Bi2CaO6 (P-31m, No. 162) | HSE (remark: without LO-TO splitting) | maximum zone-center phonon frequency (no LO-TO splitting): 599 cm^-1
Al2In3P4N (R3m, No. 160) | GFN1-xTB (tight binding) (remark: without LO-TO splitting) | maximum zone-center phonon frequency (no LO-TO splitting): 523 cm^-1
CsBiSTe (R3m) | PET-OMat-S+D3(BJ) (machine-learned potential) (remark: without LO-TO splitting) | maximum zone-center phonon frequency (no LO-TO splitting): 207 cm^-1
NiAu2Zn (P4mm) | GGA-PBEsol (remark: without LO-TO splitting) | maximum zone-center phonon frequency (no LO-TO splitting): 224 cm^-1
GaNbZrC (P-6m2, No. 187) | HSE (remark: without LO-TO splitting) | maximum zone-center phonon frequency (no LO-TO splitting): 621 cm^-1
CsCl-type RuTi, -4.5% uniaxial deformation along [111], cell otherwise fixed | r²SCAN (remark: without LO-TO splitting) | maximum zone-center phonon frequency (no LO-TO splitting): 272 cm^-1
SrSbBiO6 (P312, No. 149), +3% uniaxial deformation along [11-20], cell otherwise fixed | GGA-PBEsol (remark: without LO-TO splitting) | maximum zone-center phonon frequency (no LO-TO splitting): 602 cm^-1
AgScS2 (P-421m, No. 113) | GGA-PBEsol (remark: without LO-TO splitting) | maximum zone-center phonon frequency (no LO-TO splitting): 311 cm^-1